First-principles data

| compound | symmetry | theory | result |
|---|---|---|---|
| Mg₂Ag₅Zn₂ | No. 187 | r²SCAN | unscreened Drude plasma energy 7.92 eV; lowest of the three principal unscreened plasma energies 7.14 eV; lowest plasmon energy ħω_pl 7.75 eV; LSPR quality factor −ε′/ε″ (λ = 633 nm) 1.6; total solar absorptance of an opaque surface 20 %; visible light transmittance of a 10 nm film 30 % |
| MgInSn₆ | No. 123 | r²SCAN | unscreened Drude plasma energy 7.81 eV; lowest of the three principal unscreened plasma energies 7.69 eV; lowest plasmon energy ħω_pl 12.95 eV; LSPR quality factor −ε′/ε″ (λ = 633 nm) 1.6; total solar absorptance of an opaque surface 13 %; visible light transmittance of a 10 nm film 11 % |
| Ba₃Mg₂Al₇ | No. 166 | r²SCAN | unscreened Drude plasma energy 4.19 eV; lowest of the three principal unscreened plasma energies 3.83 eV; lowest plasmon energy ħω_pl 11.28 eV; LSPR quality factor −ε′/ε″ (λ = 633 nm) 0.26; total solar absorptance of an opaque surface 35 %; visible light transmittance of a 10 nm film 19 % |
| BaInSi | No. 74 | r²SCAN | unscreened Drude plasma energy 3.79 eV; lowest of the three principal unscreened plasma energies 2.79 eV; lowest plasmon energy ħω_pl 11.02 eV; total solar absorptance of an opaque surface 49 %; visible light transmittance of a 10 nm film 37 %; hyperbolic bandwidth 0.00 eV |